Simulation summary

Compound & Space group & System & Method & Remark & Result \\
\hline
Ir$_7$In & Fm$\bar{3}$m, No. 225 & neutral interstitial boron atom, Ir-rich limit, 32-atom supercell & vdW-DF3-opt2 & doubtful: it includes the strain energy of another functional's geometry & energy of formation 1.1 eV \\
ordered SrIn$_{0.5}$Ga$_{1.5}$O$_4$ & R$\bar{3}$m, No. 166 & - & DFT-HSE06 & - & calculated bandgap energy 3.6 eV \\